| formula | space group | case | method | remark | result |
|---|---|---|---|---|---|
| blue gold (AuIn2) | - | shear strain of +3.6% between the [001] and [110] directions | HISS | doubtful: the k-mesh, or the interpolation on it, may be too coarse | electronic DOS in a window of about ±0.2 eV centered on the Fermi energy 0.288 states/eV per atom; avg. Fermi velocity vF 13.83 10⁵ m/s |
| B2 RuGa | Pm-3m, #221 | (001) biaxial strain, ε = -1.5% | SCAN | - | electronic DOS in a window of about ±0.2 eV centered on the Fermi energy 0.789 states/eV per atom; avg. Fermi velocity vF 5.338 10⁵ m/s; strain energy 6.250 meV per atom; average in-plane stress (σxx + σyy)/2 (tensile > 0) -5.496 GPa |
| cupric oxide | P42/mmc, #131 | shear strain of +1.5% between the [001] and [100] directions | r2SCAN meta-GGA | - | electronic DOS in a window of about ±0.2 eV centered on the Fermi energy 0.539 states/eV per atom; avg. Fermi velocity vF 3.062 10⁵ m/s; strain energy 0.054 meV per atom; shear stress component 0.113 GPa |
| TiNi3Au2 | Cmmm, #65 | - | HSE06 hybrid DFT | - | electronic DOS in a window of about ±0.2 eV centered on the Fermi energy 0.343 states/eV per atom |
| Ta2Nb2Ni5 | Immm, #71 | - | HSE06 hybrid DFT | - | electronic DOS in a window of about ±0.2 eV centered on the Fermi energy 0.613 states/eV per atom |
| Sc2MnNi3 | Cmmm, #65 | - | WC | - | electronic DOS in a window of about ±0.2 eV centered on the Fermi energy 0.711 states/eV per atom; spin polarization P close to the Fermi level -23.63 %; largest single-site spin moment (m_max) 3.335 μB |
| Ta2RuGe2 | P4/mbm, #127 | with the lattice vectors of Hf2RuGe2 | DFT (PBEsol) | - | electronic DOS in a window of about ±0.2 eV centered on the Fermi energy 0.438 states/eV per atom; Hill-averaged shear modulus GH 78.90 GPa; E_VRH 201.8 GPa; single-crystal elastic constant C11 259.1 GPa; single-crystal elastic constant C12 91.98 GPa; single-crystal elastic constant C13 116.1 GPa |
| HfCo2Ni2Ga3 | P-4m2, #115 | - | TASK | - | electronic DOS in a window of about ±0.2 eV centered on the Fermi energy 0.713 states/eV per atom |
| LaPd3B | Pm-3m, #221 | - | PBEsol+U | - | electronic DOS in a window of about ±0.2 eV centered on the Fermi energy 0.859 states/eV per atom |
| manganese tetraboride | Immm, #71 | shear strain of +4.5% between the [001] and [100] directions | WC | - | electronic DOS in a window of about ±0.2 eV centered on the Fermi energy 0.151 states/eV per atom; spin polarization P close to the Fermi level -15.15 %; largest single-site spin moment (m_max) 0.565 μB |
| In3BN2P2 | P3m1, #156 | (0001) biaxial strain, ε = -2.4% | DFT (PBEsol) | - | electronic DOS in a window of about ±0.2 eV centered on the Fermi energy 0.141 states/eV per atom; strain energy 11.80 meV per atom; average in-plane stress (σxx + σyy)/2 (tensile > 0) -4.558 GPa |
| Rh7Zn | Fm-3m, #225 | - | HSE12s | - | electronic DOS in a window of about ±0.2 eV centered on the Fermi energy 0.614 states/eV per atom; Hill-averaged shear modulus GH 140.8 GPa; E_VRH 359.8 GPa; single-crystal elastic constant C11 408.3 GPa; single-crystal elastic constant C12 199.7 GPa; single-crystal elastic constant C44 172.2 GPa |